Simulation summary

1. the gas-phase dissociation AlCl2(NMe2) → AlCl(NMe2) + Cl: r2SCAN-D4//ωB97X-D3(BJ) (remark: not checked against measurements) dissociation energy at 0 K 5.00 eV
2. gas-phase dissociation Me2O → CH2OMe + H, parent molecule: dimethyl ether: B2GP-PLYP-D3(BJ)//ωB97X-D3(BJ) (remark: not checked against measurements) dissociation energy at 0 K 3.98 eV
3. the gas-phase dissociation SnMe3Ph → SnMe3 + Ph: B2GP-PLYP-D3(BJ)//ωB97X-D3(BJ) (remark: not checked against measurements) dissociation energy at 0 K 3.50 eV
4. the gas-phase dissociation BF2(OH) → BF(OH) + F: CCSD(T)//ωB97X-D3(BJ) (remark: not checked against measurements) dissociation energy at 0 K 7.27 eV
5. gas-phase dissociation MgCp(NHMe) → MgCp + NHMe: B2GP-PLYP-D3(BJ)//ωB97X-D3(BJ) (remark: not checked against measurements) dissociation energy at 0 K 3.14 eV
6. gas-phase dissociation Si(CH2Ph)Cl3 → SiCl3 + CH2Ph: B2GP-PLYP-D3(BJ)//ωB97X-D3(BJ) (remark: not checked against measurements; spin-contaminated) dissociation energy at 0 K 3.59 eV
7. gas-phase dissociation BH3(SMe2) → BH3 + Me2S: PBE0-D3(BJ)//ωB97X-D3(BJ) (remark: not checked against measurements) dissociation energy at 0 K 1.24 eV
8. the gas-phase dissociation CF2BrCF2Br → CF2BrCF2 + Br, parent molecule: 1,2-dibromotetrafluoroethane: CCSD(T)//ωB97X-D3(BJ) (remark: not checked against measurements) dissociation energy at 0 K 2.86 eV
9. splitting of a free OsOCl molecule into neutral OsO and Cl fragments: B2GP-PLYP-D3(BJ)//ωB97X-D3(BJ) (remark: not checked against measurements; a ground state's spin is unsure; lacks the spin-orbit correction) dissociation energy at 0 K 4.53 eV
10. the gas-phase dissociation Al(OMe)2 → Al(OMe) + OCH3: PBE0-D3(BJ)//ωB97X-D3(BJ) (remark: not checked against measurements) dissociation energy at 0 K 2.63 eV
11. splitting of a free TiF₂Cl molecule into neutral TiF₂ and Cl fragments: CCSD(T)//ωB97X-D3(BJ) (remark: not checked against measurements) dissociation energy at 0 K 4.88 eV
12. gas-phase dissociation Ru(cod) → Ru + cod, cod: 1,5-cyclooctadiene: B2GP-PLYP-D3(BJ)//ωB97X-D3(BJ) (remark: not checked against measurements; an atom's spin-orbit lowering may be too small) dissociation energy at 0 K 3.42 eV
13. the gas-phase dissociation InMe(NH2)2 → In(NH2)2 + CH3: ωB97M-V//ωB97X-D3(BJ) (remark: not checked against measurements) dissociation energy at 0 K 2.78 eV
14. gas-phase dissociation Ta(O)H(OiPr)2 → Ta(O)H(OiPr) + OiPr: PBE0-D3(BJ)//ωB97X-D3(BJ) (remark: not checked against measurements) dissociation energy at 0 K 5.28 eV
15. gas-phase dissociation Zr(NMe2)3 → Zr(NMe2)2 + NMe2: PBE0-D3(BJ)//ωB97X-D3(BJ) (remark: not checked against measurements; a ground state's spin is unsure) dissociation energy at 0 K 3.79 eV
16. CH₂ + SH dissociation channel of the isolated CH₂SH molecule, parent molecule: sulfanylmethyl radical: CCSD(T)//ωB97X-D3(BJ) (remark: not checked against measurements) dissociation energy at 0 K 3.77 eV
17. gas-phase dissociation MoMeF5 → MoF5 + CH3: PBE0-D3(BJ)//ωB97X-D3(BJ) (remark: not checked against measurements) dissociation energy at 0 K 1.03 eV
18. splitting of a free B₂Cl₄ molecule into neutral BCl₂BCl and Cl fragments, parent molecule: diboron tetrachloride: CCSD(T)//ωB97X-D3(BJ) (remark: not checked against measurements) dissociation energy at 0 K 4.76 eV
19. the gas-phase dissociation HfCl(NMe2)2 → HfCl(NMe2) + NMe2: r2SCAN-D4//ωB97X-D3(BJ) (remark: not checked against measurements; the spin-orbit correction may lower a closed shell slightly too much) dissociation energy at 0 K 3.95 eV
20. Al(O₂CH) + O₂CH dissociation channel of the isolated Al(O₂CH)₂ molecule: ωB97M-V//ωB97X-D3(BJ) (remark: not checked against measurements) dissociation energy at 0 K 3.71 eV
21. splitting of a free SiCl₂Br molecule into neutral SiClBr and Cl fragments: r2SCAN-D4//ωB97X-D3(BJ) (remark: not checked against measurements) dissociation energy at 0 K 3.14 eV
22. splitting of a free POBr molecule into neutral PBr and O fragments: PBE0-D3(BJ)//ωB97X-D3(BJ) (remark: not checked against measurements) dissociation energy at 0 K 6.20 eV
23. gas-phase dissociation AlCpMe2 → AlCpMe + CH3: PBE0-D3(BJ)//ωB97X-D3(BJ) (remark: not checked against measurements) dissociation energy at 0 K 3.16 eV
24. Fe(NO)₂ + CO dissociation channel of the isolated Fe(CO)(NO)₂ molecule: ωB97M-V//ωB97X-D3(BJ) (remark: not checked against measurements; spin-contaminated) dissociation energy at 0 K 0.84 eV
25. Ru(CO)₃ + PF₃ dissociation channel of the isolated Ru(CO)₃(PF₃) molecule: ωB97M-V//ωB97X-D3(BJ) (remark: not checked against measurements) dissociation energy at 0 K 1.69 eV
26. the gas-phase dissociation C6F14 → CF3CF2CF2CF2CF2CF2 + F, parent molecule: perfluorohexane: r2SCAN-D4//ωB97X-D3(BJ) (remark: not checked against measurements) dissociation energy at 0 K 5.13 eV
27. splitting of a free GeH₂Br molecule into neutral GeH₂ and Br fragments: r2SCAN-D4//ωB97X-D3(BJ) (remark: not checked against measurements) dissociation energy at 0 K 2.74 eV
28. the gas-phase dissociation SiCpCl3 → SiCl3 + Cp: B2GP-PLYP-D3(BJ)//ωB97X-D3(BJ) (remark: not checked against measurements) dissociation energy at 0 K 3.24 eV
29. SiCl₃ + NH₃ dissociation channel of the isolated SiCl₃(NH₃) molecule: PBE0-D3(BJ)//ωB97X-D3(BJ) (remark: not checked against measurements) dissociation energy at 0 K 0.36 eV
30. the gas-phase dissociation GaHF2 → GaHF + F: ωB97M-V//ωB97X-D3(BJ) (remark: not checked against measurements) dissociation energy at 0 K 5.41 eV
31. splitting of a free CH₂ClCH₂Cl molecule into neutral CH₂ClCHCl and H fragments, parent molecule: 1,2-dichloroethane: r2SCAN-D4//ωB97X-D3(BJ) (remark: not checked against measurements) dissociation energy at 0 K 3.85 eV
32. gas-phase dissociation SiH2(OMe)2 → SiH(OMe)2 + H: PBE0-D3(BJ)//ωB97X-D3(BJ) (remark: not checked against measurements) dissociation energy at 0 K 3.81 eV